Simulation summary

* diffusion of the Si vacancy along the (103)[010] symmetric tilt grain boundary in C11b MoSi2: RPBE (remark: not checked against measurements) migration barrier in the easiest direction minus the bulk's, plus the segregation energy -0.91 eV